First-principles data

Q: What does r²SCAN+rVV10 give for KYGa2I6 (R3)?
A: The Bader volume averaged over K sites is 22.9 Å3, the Bader volume averaged over Y sites is 16.1 Å3, the Bader volume averaged over Ga sites is 24.4 Å3 and the Bader volume averaged over I sites is 53.0 Å3.

Q: What does DFT (r2SCAN) give for Ba2CdZnAs2F2 (P-4m2)?
A: The magnitude of C_Q(As) is 16.4 MHz and the highest pure quadrupole resonance frequency of arsenic is 9.21 MHz.

Task: estimate the DFT (r2SCAN) result for LaMg4Ni2 (P4_2/mnm).
Answer: formation enthalpy -0.13 eV/atom

Q: What does r²SCAN+rVV10 give for MnP2S6 (R3)?
A: The d_NN(P–S) is 2.03 Å and the d_NN(Mn–S) is 2.39 Å.

Task: estimate the DFT (r2SCAN) result for Hf3Co8Ni (R3m).
Answer: number of 5d electrons per hafnium atom in filled states 3.2, centre of gravity of the occupied Hf 5d states with respect to the Fermi energy -2.86 eV, number of 3d electrons per cobalt atom in filled states 7.8, centre of gravity of the occupied Co 3d states with respect to the Fermi energy -2.69 eV, number of 3d electrons per nickel atom in filled states 8.8 and centre of gravity of the occupied Ni 3d states with respect to the Fermi energy -1.79 eV

Task: estimate the DFT (r2SCAN) result for Mg2AuGe (Pmmn).
Answer: d_NN(Mg–Au) 2.84 Å and d_NN(Mg–Ge) 2.85 Å

Task: estimate the r²SCAN+U result for KCr3F9 (Amm2).
Answer: d_NN(Cr–F) 1.93 Å and d_NN(K–F) 2.77 Å

Q: What does DFT (r2SCAN) give for SrPt6P2 (Pa-3)?
A: The ε_2^inter(0.5 eV) is 67, the ε_2^inter(0.75 eV) is 46, the ε_2^inter(1 eV) is 34, the ε_2^inter(1.25 eV) is 31, the ε_2^inter(1.5 eV) is 28 and the ε_2^inter(2 eV) is 18.

Task: estimate the r²SCAN+rVV10 shifted to the HSE06 gap result for K3US4 (P2/c).
Answer: long-wavelength index of refraction 2.08, optical permittivity ε_opt 4.32, n(589 nm) 2.19, zero-frequency electronic birefringence Δn(0) 0.116, birefringence at 589 nm 0.156 and absorption threshold for vertical transitions at α = 1 μm⁻¹ 3.21 eV

Q: What does r²SCAN+SOC give for RbLuMo2O8 (P-3m1)?
A: The SOC-corrected r2SCAN band gap is 4.29 eV.

Task: estimate the r²SCAN+rVV10 result for C16H20CuMo6N6O22 (P-1).
Answer: E_hull 165 meV per atom, E_coh 5.11 eV/atom and theoretical density 2.94 g/cc

Q: What does r²SCAN+rVV10 shifted to the HSE06 gap give for DyBiBr6 (C2) (remark: 4f levels left out)?
A: The absorption threshold for vertical transitions at α = 1 μm⁻¹ is 4.44 eV, the theoretical absorption onset energy minus bandgap is 0.04 eV, the absorption threshold for vertical transitions at α = 10 μm⁻¹ is 4.52 eV, the direct absorption coefficient at 589 nm is 0.00 per μm and the theoretical maximum power conversion efficiency of a 0.5 μm thick solar cell from direct absorption is 0.0 %.